Calculated properties

compound & space group & system & method & result \\
\hline
BiKTeS & R3m, No. 160 & wavelength: 2090 & at 2090 nm, r²SCAN carried to HSE06's gap by Miller's rule & maximum phase-matched effective nonlinear coefficient at 2090 nm 46.88 pm/V; phase-matched figure of merit d_eff²/n³ at 2090 nm 67.103 pm²/V²; Kurtz–Perry effective NLO coefficient d_KP at a fundamental wavelength of 2090 nm 35.93 pm/V; largest nonlinear optical coefficient d at 2090 nm with all waves polarised in the same direction 52.46 pm/V \\
Nb₄BCS₂ & P3̄m1, No. 164 & - & r²SCAN & RMS Fermi velocity v_F,rms 5.64 10⁵ m/s; ω_p,mid/ω_p,min 1.5 \\
PtPbBi & P213 & - & r²SCAN+rVV10 & mass per unit volume 13.27 g cm⁻³; cohesive energy of the solid 4.11 eV per atom; DOS at the Fermi level 0.645 per eV per atom \\
Sc3MoAl3Ge2 & P-62m & - & PBEsol & atomic volume 18 Å3/atom \\
CeYbN2 & R-3m & - & r²SCAN & atomic volume 15 Å3/atom \\
C15 Au₂Na & - & - & r²SCAN & lowest principal value of ρ_e-ph at room temperature from the r2SCAN functional 10.88 micro-ohm cm; maximum-to-minimum directional resistivity ratio from the r²SCAN functional 1; Ziman resistivity ρ_e-ph at T = 77 K (r²SCAN) 2.44 micro-ohm cm; temperature coefficient of resistivity (TCR) due to electron-phonon scattering at room temperature, calculated with r2SCAN 0.34 % per K; τ_Drude(300 K) 13.3 fs; unscreened plasma frequency ω_p from the r²SCAN functional 5.81 eV \\
SnCa₂GeTe₄ & Cmc2₁, No. 36 & - & r²SCAN & enthalpy of formation -1.0 eV per atom \\
GaOs₃U₂ & P6₃/mmc, No. 194 & - & r²SCAN, from the Fermi surface & mean plasma frequency 2.79 eV \\